Simulation summary

RPBE predicts that the •Si≡O3 defect near the interface of SiO2 on Si-strained Si0.75Ge0.25(110) (4.3 Å into the amorphous SiO2 from interface 2, total charge 0, reaction: Si• + H2S → Si-SH + H) (remark: one path at one site in one model; the bonds that change differ from those named; an end point may not be fully relaxed; may include a change elsewhere in the stack; only one step of a longer route, starting from an intermediate; not checked against measurements) has an E_TS relative to neutral DB + H2S(g) of 1.58 eV and a final-state energy on the reaction path, measured from the unreacted neutral dangling bond and isolated H2S of 1.40 eV. RPBE gives a Si dangling bond (backed by three C) near the interface of nitrided SiO2 on the polar faces of 4H-SiC (0.7 Å into the 4H-SiC from interface 1, the Si face, (0001), of 4H-SiC against nitrided SiO2, total charge 0, reaction: Si• + H2S → Si-SH + H) (remark: one path at one site in one model; the bonds that change differ from those named; a doubtful saddle; no saddle lies above both ends; not checked against measurements) an E_TS relative to neutral DB + H2S(g) of 1.97 eV. r²SCAN predicts that a near-interface Si dangling-bond defect backed by one Si and two O in SiO2 on Si(110) (1.4 Å into the amorphous SiO2 from interface 1, total charge 0, reaction: among the atoms of Si• + H2S, a step that breaks S-H and forms Si-H) (remark: one path at one site in one model; a more direct path may be much lower; not checked against measurements) has an E_TS relative to neutral DB + H2S(g) of 0.74 eV.